DFT results

- monoclinic Ag2ZrSe2S (C2/m): r2SCAN ΔE(VB1–VB2) 0.10 eV
- hexagonal Sc4GaSiC2 (P-6m2): r2SCAN 3d orbital population per Sc atom (occupied states) 1.7, 4s orbital population per Ga atom (occupied states) 1.4, occupied Ga 4s band centre relative to EF -5.34 eV, 4p orbital population per Ga atom (occupied states) 2.3, occupied Ga 4p band centre relative to EF -1.49 eV, 3p orbital population per Si atom (occupied states) 2.9